First-principles data

CuRhO<sub>2</sub>(01-12) contacted by Sn(100) was studied in r²SCAN+rVV10 with HSE06 band edges (remark: this method failed a lab check: a barrier's change between two metals on one substrate), where its barrier height Φ<sub>Bn</sub> equals 1.26 eV and its barrier height Φ<sub>Bp</sub> equals 1.03 eV. Within r²SCAN+rVV10 with HSE06 band edges, rhombohedral BaTiO<sub>3</sub>(11-20) contacted by Nb<sub>3</sub>B<sub>4</sub>(001) (remark: this method failed a lab check: a barrier's change between two metals on one substrate) is found to have a barrier height Φ<sub>Bn</sub> of 0.323 eV and a barrier height Φ<sub>Bp</sub> of 3.34 eV. Within r²SCAN+rVV10 with HSE06 band edges, P-3m1 Co2AlSi2(0001) on C2/c BiVO4(11-1) (remark: this method failed a lab check: a barrier's change between two metals on one substrate) is found to have a barrier height Φ<sub>Bn</sub> of 0.751 eV and a barrier height Φ<sub>Bp</sub> of 2.39 eV. Within r²SCAN+rVV10 with HSE06 band edges, Pnma Ni2Si(001) on I-42d SiO2(100), fit 2 (remark: this method failed a lab check: a barrier's change between two metals on one substrate) is found to have a barrier height Φ<sub>Bn</sub> of 3.45 eV and a barrier height Φ<sub>Bp</sub> of 4.38 eV. the Mo(110)/HfSiO<sub>4</sub>(101) (zircon type) interface was studied in r²SCAN+rVV10 with HSE06 band edges, where its barrier height Φ<sub>Bn</sub> equals 2.86 eV. TiO<sub>2</sub>(100) [P4<sub>2</sub>/mnm] contacted by TaB(010) was studied in r²SCAN+rVV10 with HSE06 band edges (remark: this method failed a lab check: a barrier's change between two metals on one substrate), where its barrier height Φ<sub>Bn</sub> equals 0.455 eV and its barrier height Φ<sub>Bp</sub> equals 2.92 eV. Within r²SCAN+rVV10 with HSE06 band edges, ScAlN<sub>2</sub>(010) [wurtzite (10-10)] contacted by Nb(100) (remark: this method failed a lab check: a barrier's change between two metals on one substrate) is found to have a barrier height Φ<sub>Bn</sub> of 1.65 eV and a barrier height Φ<sub>Bp</sub> of 2.56 eV. cubic GeTe(100) contacted by Zr<sub>2</sub>Si(001) was studied in r²SCAN+rVV10 with HSE06 band edges (remark: this method failed a lab check: a barrier's change between two metals on one substrate), where its barrier height Φ<sub>Bn</sub> equals 0.287 eV and its barrier height Φ<sub>Bp</sub> equals -0.00536 eV. Ag(001) on Li2O(111) (antifluorite structure) was studied in r²SCAN+rVV10 with HSE06 band edges, where its barrier height Φ<sub>Bn</sub> equals 4.51 eV. the RuAl(110)/BaO-terminated BaZrO<sub>3</sub>(001) (cubic perovskite type) interface was studied in r²SCAN+rVV10 with HSE06 band edges, where its barrier height Φ<sub>Bn</sub> equals 1.60 eV. Within r²SCAN+rVV10 with HSE06 band edges, SiO<sub>2</sub>(001) [I-42d] contacted by Nb<sub>3</sub>Se<sub>4</sub>(10-10) (remark: this method failed a lab check: a barrier's change between two metals on one substrate) is found to have a barrier height Φ<sub>Bn</sub> of 3.40 eV and a barrier height Φ<sub>Bp</sub> of 4.43 eV. Within r²SCAN+rVV10 with HSE06 band edges, Ag<sub>3</sub>AsS<sub>4</sub>(010) contacted by Ag(111) (remark: this method failed a lab check: a barrier's change between two metals on one substrate) is found to have a barrier height Φ<sub>Bn</sub> of 0.479 eV and a barrier height Φ<sub>Bp</sub> of 1.11 eV. Within r²SCAN+rVV10 with HSE06 band edges, Li<sub>2</sub>CN<sub>2</sub>(101) contacted by Al(111) (remark: this method failed a lab check: a barrier's change between two metals on one substrate) is found to have a barrier height Φ<sub>Bn</sub> of 1.67 eV and a barrier height Φ<sub>Bp</sub> of 3.25 eV. Within r²SCAN with HSE06 band edges, ZrB2 on BP(110) (remark: this method failed a lab check: a barrier's change between two contacts on one III–V crystal; this method failed a lab check: a barrier's change between two nitrides or other such compounds on Si or Ge) is found to have a barrier height Φ<sub>Bn</sub> of 1.28 eV and a barrier height Φ<sub>Bp</sub> of 0.667 eV. Pnma Co2Si(001) on Pnma Ba3GeO(010) was studied in r²SCAN+rVV10 with HSE06 band edges (remark: this method failed a lab check: a barrier's change between two metals on one substrate), where its barrier height Φ<sub>Bn</sub> equals 0.807 eV and its barrier height Φ<sub>Bp</sub> equals -0.227 eV. Cu<sub>2</sub>CdSnS<sub>4</sub>(001) contacted by CuTe(001) was studied in r²SCAN+rVV10 with HSE06 band edges (remark: this method failed a lab check: a barrier's change between two metals on one substrate), where its barrier height Φ<sub>Bn</sub> equals 0.533 eV and its barrier height Φ<sub>Bp</sub> equals 0.537 eV. Within r²SCAN+rVV10 with HSE06 band edges, GaPO<sub>4</sub>(10-10) contacted by Ni<sub>2</sub>Ge(001) (remark: this method failed a lab check: a barrier's change between two metals on one substrate) is found to have a barrier height Φ<sub>Bn</sub> of 1.11 eV and a barrier height Φ<sub>Bp</sub> of 5.60 eV. CaGeN<sub>2</sub>(110) contacted by hexagonal C(0001) was studied in r²SCAN+rVV10 with HSE06 band edges (remark: this method failed a lab check: a barrier's change between two metals on one substrate), where its barrier height Φ<sub>Bn</sub> equals 3.47 eV and its barrier height Φ<sub>Bp</sub> equals 0.539 eV. Within r²SCAN+rVV10 with HSE06 band edges, Ba<sub>2</sub>In<sub>2</sub>O<sub>5</sub>(100) contacted by TiN(100) (remark: this method failed a lab check: a barrier's change between two metals on one substrate) is found to have a barrier height Φ<sub>Bn</sub> of 1.67 eV and a barrier height Φ<sub>Bp</sub> of 0.506 eV. SiGe(110) contacted by MgAg(110) was studied in r²SCAN+rVV10 with HSE06 band edges (remark: this method failed a lab check: a barrier's change between two metals on one substrate), where its barrier height Φ<sub>Bn</sub> equals 0.732 eV and its barrier height Φ<sub>Bp</sub> equals 0.276 eV. Within r²SCAN+rVV10 with HSE06 band edges, CaCN<sub>2</sub>(11-20) contacted by Al(100), fit 4 (remark: this method failed a lab check: a barrier's change between two metals on one substrate) is found to have a barrier height Φ<sub>Bn</sub> of 2.16 eV and a barrier height Φ<sub>Bp</sub> of 2.69 eV. Within r²SCAN with HSE06 band edges, the Cd<sub>2</sub>SeTe(001)–LaSi interface (remark: this method failed a lab check: a barrier's change between two contacts on one III–V crystal; this method failed a lab check: a barrier's change between two nitrides or other such compounds on Si or Ge) is found to have a barrier height Φ<sub>Bn</sub> of -0.260 eV and a barrier height Φ<sub>Bp</sub> of 1.36 eV. Al<sub>4</sub>C<sub>3</sub>(0001) contacted by ThSe(100) was studied in r²SCAN+rVV10 with HSE06 band edges (remark: this method failed a lab check: a barrier's change between two metals on one substrate), where its barrier height Φ<sub>Bn</sub> equals 0.447 eV and its barrier height Φ<sub>Bp</sub> equals 1.70 eV. the Zn(0001)–single-layer SnS<sub>2</sub> interface was studied in r²SCAN+rVV10 with HSE06 band edges (remark: this method failed a lab check: a barrier's change between two contacts, against spectra), where its barrier height Φ<sub>Bn</sub> equals 0.139 eV and its barrier height Φ<sub>Bp</sub> equals 2.32 eV. Within r²SCAN+rVV10 with HSE06 band edges, AgGaSe<sub>2</sub>(101) contacted by VTc(100) (remark: this method failed a lab check: a barrier's change between two metals on one substrate) is found to have a barrier height Φ<sub>Bn</sub> of -0.0227 eV and a barrier height Φ<sub>Bp</sub> of 1.41 eV. Pnma Co2Si(101) on I41/amd Mg2NF(101) was studied in r²SCAN+rVV10 with HSE06 band edges (remark: this method failed a lab check: a barrier's change between two metals on one substrate), where its barrier height Φ<sub>Bn</sub> equals 1.87 eV and its barrier height Φ<sub>Bp</sub> equals 1.80 eV. Within r²SCAN+rVV10 with HSE06 band edges, Ba<sub>4</sub>As<sub>2</sub>O(001) contacted by LaMg(100) (remark: this method failed a lab check: a barrier's change between two metals on one substrate) is found to have a barrier height Φ<sub>Bn</sub> of -0.335 eV and a barrier height Φ<sub>Bp</sub> of 1.47 eV. Within r²SCAN+rVV10 with HSE06 band edges, the Cu(111)/Bi<sub>2</sub>O<sub>3</sub>(−101) (bismite type) interface is found to have a barrier height Φ<sub>Bn</sub> of 1.55 eV. BP(110) contacted by VNi<sub>3</sub>(112) was studied in r²SCAN+rVV10 with HSE06 band edges (remark: this method failed a lab check: a barrier's change between two metals on one substrate), where its barrier height Φ<sub>Bn</sub> equals 1.19 eV and its barrier height Φ<sub>Bp</sub> equals 0.758 eV. Within r²SCAN+rVV10 with HSE06 band edges, TaON(11-1) contacted by WC(10-10) (remark: this method failed a lab check: a barrier's change between two metals on one substrate) is found to have a barrier height Φ<sub>Bn</sub> of 0.584 eV and a barrier height Φ<sub>Bp</sub> of 2.49 eV. rhombohedral CuAlO<sub>2</sub>(01-12) contacted by Na(110) was studied in r²SCAN+rVV10 with HSE06 band edges (remark: this method failed a lab check: a barrier's change between two metals on one substrate), where its barrier height Φ<sub>Bn</sub> equals 0.616 eV and its barrier height Φ<sub>Bp</sub> equals 2.88 eV. Within r²SCAN+rVV10 with HSE06 band edges, NaH(100) contacted by Ag(111) (remark: this method failed a lab check: a barrier's change between two metals on one substrate) is found to have a barrier height Φ<sub>Bn</sub> of 2.08 eV and a barrier height Φ<sub>Bp</sub> of 2.81 eV.